Simulation summary

- bare Ru(0001) versus hydroxylated wurtzite ZnO(0001), with 5.6 bridging OH per nm², initial uptake of bis(ethylcyclopentadienyl)ruthenium with no inhibitor, P$_{prec}$ = 10 Pa: transition-state theory on r2SCAN+rVV10 (no better than guessing on published processes) (remark: this method missed its lab check on sticking probabilities; first steps on ideal surfaces, not a film's selectivity; the limits are for a further step that takes 1 s or no time; this approach missed its lab check on selectivity; uptake on Ru(0001) may be too high; uptake on ZnO may be too high) lower limit of log_10[R$_{uptake}$(Ru(0001))/R$_{uptake}$(ZnO)] at 250 °C 9.2, lower limit of log_10[R$_{uptake}$(Ru(0001))/R$_{uptake}$(ZnO)] at 350 °C 8.5, orders of magnitude by which uptake on Ru(0001) is faster than on ZnO at 250 °C, upper limit 11.3, orders of magnitude by which uptake on Ru(0001) is faster than on ZnO at 350 °C, upper limit 11.3